DFT results

Formula  Symmetry  System  Functional  Result  lab value
monoclinic Ti3ZrSi3Ge  No. 6  -  r2SCAN meta-GGA  lattice parameter a 5.123 Å; unit-cell parameter b 3.656 Å; c 7.223 Å; mass per unit volume 5.136 g/cm3; average nearest-neighbor distance ⟨d_NN⟩ 2.522 Å; conventional unit-cell parameter β 110.6 degrees  -
hexagonal Co4TmB  No. 191  -  DFT (PBE)  lattice parameter a 4.971 Å; c 6.816 Å  a = 4.948, c = 6.862 Å (CeCo4B type, 298 K)
trigonal MoW2NbSe8  No. 156  -  PBE+D3(BJ)  lattice parameter a 3.315 Å; c 25.39 Å; mass per unit volume 8.167 g/cm3; average nearest-neighbor distance ⟨d_NN⟩ 2.548 Å  -
SrCaIr3O8  R3m  -  DFT (PBEsol)  lattice parameter a 6.300 Å; c 15.15 Å; mass per unit volume 7.960 g/cm3; average nearest-neighbor distance ⟨d_NN⟩ 2.057 Å  -
TiWAl  Fmm2  -  DFT (PBEsol)  lattice parameter a 4.610 Å; unit-cell parameter b 13.96 Å; c 8.749 Å; mass per unit volume 9.154 g/cm3; average nearest-neighbor distance ⟨d_NN⟩ 2.674 Å; shortest Ti–neighbor distance in the first coordination shell 2.673 Å  -
monoclinic TiZr2HfSi4  No. 6  (001)-plane biaxial strain: -1%  r2SCAN meta-GGA  lattice parameter a 6.793 Å; unit-cell parameter b 3.709 Å; c 10.49 Å; mass per unit volume 6.545 g/cm3; average nearest-neighbor distance ⟨d_NN⟩ 2.543 Å; shortest Zr–neighbor distance in the first coordination shell 2.669 Å  -
tetragonal Pt2NCl  No. 115  (001)-plane biaxial strain: +1.6%  DFT (PBEsol)  lattice parameter a 3.086 Å; c 6.402 Å; mass per unit volume 11.97 g/cm3; average nearest-neighbor distance ⟨d_NN⟩ 2.123 Å; shortest N–neighbor distance in the first coordination shell 2.013 Å; maximum first-shell bond length around nitrogen 2.013 Å  -
orthorhombic Pb2Cd2CuAu  No. 22  under uniaxial strain of +1.5% in the [001] direction  DFT (PBE)  lattice parameter a 5.351 Å; unit-cell parameter b 10.06 Å; c 10.37 Å; mass per unit volume 10.70 g/cm3; average nearest-neighbor distance ⟨d_NN⟩ 2.906 Å; shortest Pb–neighbor distance in the first coordination shell 3.066 Å  -
Sb2Se2Te  -  sheet  DFT (PBE)  lattice parameter a 4.141 Å; average nearest-neighbor distance ⟨d_NN⟩ 2.925 Å; thickness between the outermost atoms 6.991 Å  -
GaBN2  P-62m  -  r²SCAN+rVV10  lattice parameter a 4.928 Å; c 6.407 Å; mass per unit volume 4.013 g/cm3; average nearest-neighbor distance ⟨d_NN⟩ 1.559 Å; shortest Ga–neighbor distance in the first coordination shell 1.772 Å; maximum first-shell bond length around gallium 1.913 Å  -
hexagonal VEr3BeS7  No. 173  -  DFT (PBE)  lattice parameter a 9.510 Å; c 6.000 Å  -
orthorhombic NiPtSi2  No. 26  under uniaxial strain of -4.5% in the [001] direction  DFT (PBE)  lattice parameter a 3.547 Å; unit-cell parameter b 5.919 Å; c 5.164 Å; mass per unit volume 9.493 g/cm3; average nearest-neighbor distance ⟨d_NN⟩ 2.334 Å; shortest Ni–neighbor distance in the first coordination shell 2.317 Å  -